Within MACE-MPA-0 (machine-learned potential), In4AlP2Sb3 in Imm2 (-0.5% biaxial strain in the (001) plane) is found to have an E_strained − E_unstrained of 0.273 meV per atom and a direction-averaged in-plane stress σ_ip (positive for tension) of -0.286 GPa.
Within r²SCAN, chalcopyrite AgGaSe2 in I-42d is found to have a K_0 of 58 GPa. Experiment gives it a bulk modulus of 54.8 GPa (chalcopyrite).
rhombohedral Ba2LaSbO6 in R-3 (-2% biaxial strain parallel to (0001)) was studied in LDA, where its computed min. direct gap equals 4.425 eV.
Within r2SCAN+D3(BJ)-ATM, rhombohedral K5CuSb2 in R-3m (+2.4% biaxial strain parallel to (0001)) is found to have a volume of 36.4 Å³/atom.